DFT results

## Al5InP2As3Sb [P1]
PBE results
Vickers hardness (empirical estimate): 5.444 GPa
longitudinal speed of sound in a polycrystal: 5.499 km/s
transverse speed of sound in a polycrystal: 3.110 km/s
elastic Debye temperature: 354.9 K

## InGa3AlBP6 [P1]
PBEsol results
Vickers hardness (empirical estimate): 8.158 GPa
longitudinal speed of sound in a polycrystal: 6.405 km/s
transverse speed of sound in a polycrystal: 3.700 km/s
elastic Debye temperature: 456.7 K